Simulation summary

transition-state theory on HSE06-D3(BJ)//r2SCAN+rVV10 predicts that HfCl4 adsorbed on a full inhibitor layer of aniline (bound by aniline → C6H6N* + H*; 1.4 per nm²), less one molecule per cell, on SiO$_2$ (amorphous, dried, strained exposed Si, 1.4 free OH/nm²) (in-plane cell area 1.45 nm²) (remark: not checked against measurements; one patch of a glass that a learned potential made; the slab has a lower form; with estimated vibrations) has a Arrhenius activation energy of molecular desorption (250 °C) of 1.44 eV, a log10 of the rate constant of molecular desorption in s⁻¹ (150 °C) of 0.3, a log10 of the rate constant of molecular desorption in s⁻¹ (250 °C) of 3.6 and a log10 of the rate constant of molecular desorption in s⁻¹ (350 °C) of 5.8.